Compound & Symmetry & Functional & Magnetization M [μB per atom] \\
\hline
GdLiO$_{2}$ & Pnma, no. 62 & DFT (PBE) & 0.00 \\
TiCl3 & P-1 & r2SCAN+rVV10 & 0.12 \\
BiAlO3 & Cm & DFT (r2SCAN) & 0.00 \\
ordered In$_{0.5}$Ga$_{0.5}$Te & P$\bar{3}$m1, no. 164 & DFT (r2SCAN) & 0.00 \\
OsSeS & P2$_{1}$3, no. 198 & DFT (PBE) & 0.00 \\
CdNi$_{4}$P$_{3}$ & Imm2, no. 44 & DFT (r2SCAN) & 0.00 \\
SnCo$_{4}$Zr$_{3}$ & I4$_{1}$/amd, no. 141 & DFT (r2SCAN) & 0.50 \\
GaSBr & Pca21 & DFT (PBE) & 0.00 \\
InCs$_{3}$H$_{6}$ & I4/m, no. 87 & DFT (r2SCAN) & 0.00 \\
KMn2F7 & C2/c & r2SCAN+U & 0.80 \\
LiTiCl4 & Fmmm & r2SCAN+rVV10 & 0.00 \\
VGeSi & Pnma, no. 62 & DFT (PBE) & 0.00 \\
Ta3N4 & I-43d & DFT (PBE) & 0.00 \\
SnCd$_{3}$Rh$_{2}$Li$_{4}$ & R3m, no. 160 & r2SCAN+rVV10 & 0.00 \\
HfPtTe & P4/nmm, no. 129 & DFT (r2SCAN) & 0.00 \\
PdSi$_{2}$S$_{5}$ & Amm2, no. 38 & optB86b-vdW & 0.00 \\
LuLiCs$_{2}$F$_{6}$ & P$\bar{3}$m1, no. 164 & hybrid DFT (HSE06) & 0.00 \\
Pd$_{2}$Ir$_{2}$Co & P$\bar{3}$m1, no. 164 & DFT (r2SCAN) & 0.60 \\
tetragonal Br1 Lu1 O4 Sb2 & P4/mmm & DFT (r2SCAN) & 0.00 \\
Fe$_{2}$KF$_{7}$ & Cmc2$_{1}$, no. 36 & r2SCAN+U & 0.00 \\
ReMnCl$_{6}$ & R3, no. 146 & r2SCAN+U & 0.00 \\
CoICl & Cc & DFT (r2SCAN) & 0.00 \\
HgAl2Te4 & I-4 & rev-vdW-DF2 & 0.00 \\
Rb4BaS3 & Imm2 & r2SCAN+rVV10 & 0.00 \\
ordered Ga$_{0.6}$Al$_{0.4}$As & Cm, no. 8 & DFT (r2SCAN) & 0.00 \\
Cs3IO4 & I-43m & DFT (r2SCAN) & 0.00 \\
PtBrCl & Cm, no. 8 & r2SCAN+rVV10 & 0.00 \\
Mn$_{2}$TeO$_{6}$ & P$\bar{3}$1c, no. 163 & DFT (r2SCAN) & 0.00 \\
LiInSi2Se6 & Cc & r2SCAN+rVV10 & 0.00 \\
AuAgCs$_{2}$Cl$_{6}$ & C222$_{1}$, no. 20 & r2SCAN+rVV10 & 0.00 \\
HgPtPd$_{4}$Gd$_{2}$ & Cmmm, no. 65 & DFT (r2SCAN) & 0.00 \\
BeLi$_{2}$P$_{4}$O$_{12}$ & C222$_{1}$, no. 20 & hybrid DFT (HSE06) & 0.00 \\